Simulation summary

[HSE06] La3AlTe6 [Cmc2_1]: calculated band gap = 1.82 eV
[DD-r2SCANH] Mg2BeS3 [Imm2]: calculated band gap = 5.27 eV
[HSE06] SiO(O2) [C2/c]: calculated band gap = 6.22 eV
[HSE06] IrSiS [P2_1/c]: calculated band gap = 0.61 eV